Calculated properties

| Crystal | Symmetry | Functional | Result |
|---|---|---|---|
| Fr₄PoS | P4/mmm, no. 123 | r²SCAN + spin-orbit coupling | energy separation of the spin-split valence bands 0.00 meV; spin-splitting coefficient αVB 0.00 eV Å; conduction-electron spin splitting 0.00 meV; conduction-band spin-splitting coefficient α 0.00 eV Å |
| C5H8N6O | P-1 | r²SCAN + spin-orbit coupling | energy separation of the spin-split valence bands 0.00 meV; spin-splitting coefficient αVB 0.00 eV Å; conduction-electron spin splitting 0.00 meV; conduction-band spin-splitting coefficient α 0.00 eV Å |
| Rb₄KH₅ | Immm, no. 71 | r²SCAN + spin-orbit coupling | energy separation of the spin-split valence bands 0.00 meV; spin-splitting coefficient αVB 0.00 eV Å; conduction-electron spin splitting 0.00 meV; conduction-band spin-splitting coefficient α 0.00 eV Å |
| Tl2CdGeO4 | Pmn21 | r²SCAN + spin-orbit coupling | energy separation of the spin-split valence bands 0.00 meV; spin-splitting coefficient αVB 0.14 eV Å; conduction-electron spin splitting 0.00 meV |
| Ba₆Bi₂AsN | P2₁/c, no. 14 | r²SCAN + spin-orbit coupling | energy separation of the spin-split valence bands 0.00 meV; spin-splitting coefficient αVB 0.00 eV Å; conduction-electron spin splitting 0.00 meV; conduction-band spin-splitting coefficient α 0.00 eV Å |
| La₁₀Se₁₉ | P4₂/n, no. 86 | r²SCAN + spin-orbit coupling | energy separation of the spin-split valence bands 0.00 meV; spin-splitting coefficient αVB 0.00 eV Å; conduction-electron spin splitting 0.00 meV; conduction-band spin-splitting coefficient α 0.00 eV Å |
| KBN2H6 | P21 | r²SCAN + spin-orbit coupling | energy separation of the spin-split valence bands 1 meV; conduction-electron spin splitting 0.00 meV |
| Sr3Al2As4 | C2/c | r²SCAN + spin-orbit coupling | energy separation of the spin-split valence bands 0.00 meV; spin-splitting coefficient αVB 0.00 eV Å; conduction-electron spin splitting 0.00 meV; conduction-band spin-splitting coefficient α 0.00 eV Å |